Computed values

Compound & Symmetry & System & Method & Remark & ΔE$_{sub}$ [eV] \\
\hline
InPPt$_{5}$ & P4/mmm, #123 & Ge-on-P substitution, 1 in 4 & revPBE & doubtful: it includes the strain energy of another functional's geometry & 0.36 \\
S$_{3}$SeW$_{2}$ & P3m1, #156 & Bi-on-W substitution (next to 6 S), 1 in 8 & PBE+D3(BJ) & - & 5.75 \\
CuP2 & P21/c & Ag substituting for Cu, 1 in 8 & LAK & doubtful: it includes the strain energy of another functional's geometry & 0.69 \\
C$_{4}$Ta$_{3}$Ti & Pmmm, #47 & Hf-on-Ta substitution (site 2 of 2), 1 in 12 & AM05 & doubtful: it includes the strain energy of another functional's geometry & -0.70 \\